Simulation summary

TiNbVSn (F-43m) / GGA-PBEsol / C$_{12}$: 130.4 GPa / C$_{44}$: 61.13 GPa / maximum spin magnetic moment on a single atom: 0.819 μB / Poisson's ratio (Voigt–Reuss–Hill average): 0.360 / polycrystalline longitudinal sound velocity: 5.225 km/s / isotropic aggregate V$_S$: 2.441 km/s
MnRuSnTi (F$\bar{4}$3m, #216) / GGA-PBEsol / C$_{12}$: 155.2 GPa / C$_{44}$: 113.1 GPa / maximum spin magnetic moment on a single atom: 1.111 μB / Poisson's ratio (Voigt–Reuss–Hill average): 0.298 / polycrystalline longitudinal sound velocity: 6.014 km/s / isotropic aggregate V$_S$: 3.229 km/s
Cu$_2$FeRh (I$\bar{4}$m2, #119) / GGA-PBEsol / C$_{12}$: 162.8 GPa / C$_{13}$: 172.2 GPa / C$_{33}$: 267.2 GPa / C$_{44}$: 105.1 GPa / maximum spin magnetic moment on a single atom: 2.908 μB / Poisson's ratio (Voigt–Reuss–Hill average): 0.334
MnFe3 (I4/mmm) / GGA-PBEsol (remark: doubtful) / C$_{12}$: 206.9 GPa / C$_{13}$: 147.8 GPa / C$_{33}$: 343.8 GPa / C$_{44}$: 216.3 GPa / maximum spin magnetic moment on a single atom: 1.785 μB / Poisson's ratio (Voigt–Reuss–Hill average): 0.214
FeCo2Ni (P4mm) / GGA-PBEsol / C$_{12}$: 63.89 GPa / C$_{13}$: 180.5 GPa / C$_{33}$: 327.5 GPa / C$_{44}$: 146.7 GPa / maximum spin magnetic moment on a single atom: 2.510 μB / Poisson's ratio (Voigt–Reuss–Hill average): 0.293
CrMnIrSi (F-43m) / GGA-PBEsol (remark: doubtful) / C$_{12}$: 189.4 GPa / C$_{44}$: 133.2 GPa / maximum spin magnetic moment on a single atom: 2.811 μB / Poisson's ratio (Voigt–Reuss–Hill average): 0.307 / polycrystalline longitudinal sound velocity: 5.867 km/s / isotropic aggregate V$_S$: 3.098 km/s
FeLa (R$\bar{3}$m, #166) / GGA-PBEsol / C$_{12}$: 54.30 GPa / C$_{13}$: 11.19 GPa / C$_{33}$: 18.84 GPa / C$_{44}$: 2.42 GPa / maximum spin magnetic moment on a single atom: 1.174 μB / Poisson's ratio (Voigt–Reuss–Hill average): 0.362
Co$_2$FeRh (I$\bar{4}$m2, #119) / GGA-PBEsol / C$_{12}$: 154.8 GPa / C$_{13}$: 131.5 GPa / C$_{33}$: 257.8 GPa / C$_{44}$: 139.8 GPa / maximum spin magnetic moment on a single atom: 2.525 μB / Poisson's ratio (Voigt–Reuss–Hill average): 0.264
CoGe$_2$Ir (P4/mmm, #123) / GGA-PBEsol / C$_{12}$: 150.7 GPa / C$_{13}$: 181.8 GPa / C$_{33}$: 212.4 GPa / C$_{44}$: 49.95 GPa / maximum spin magnetic moment on a single atom: 0.460 μB / Poisson's ratio (Voigt–Reuss–Hill average): 0.402
AgCo (P$\bar{3}$m1, #164) / GGA-PBEsol / C$_{12}$: 128.8 GPa / C$_{13}$: 95.25 GPa / C$_{33}$: 250.0 GPa / C$_{44}$: 39.50 GPa / maximum spin magnetic moment on a single atom: 1.787 μB / Poisson's ratio (Voigt–Reuss–Hill average): 0.340
Co$_3$Zn (P4/mmm, #123) / SOGGA / C$_{12}$: 102.2 GPa / C$_{13}$: 173.8 GPa / C$_{33}$: 244.2 GPa / C$_{44}$: 143.0 GPa / maximum spin magnetic moment on a single atom: 1.604 μB / Poisson's ratio (Voigt–Reuss–Hill average): 0.307
CoCuNi$_2$ (R$\bar{3}$m, #166) / GGA-PBEsol / C$_{12}$: 148.5 GPa / C$_{13}$: 118.3 GPa / C$_{33}$: 397.4 GPa / C$_{44}$: 80.17 GPa / maximum spin magnetic moment on a single atom: 1.690 μB / Poisson's ratio (Voigt–Reuss–Hill average): 0.303
MnRh$_2$Sc (Fm$\bar{3}$m, #225) / r²SCAN / C$_{12}$: 114.3 GPa / C$_{44}$: 73.49 GPa / maximum spin magnetic moment on a single atom: 4.018 μB / Poisson's ratio (Voigt–Reuss–Hill average): 0.306 / polycrystalline longitudinal sound velocity: 5.495 km/s / isotropic aggregate V$_S$: 2.904 km/s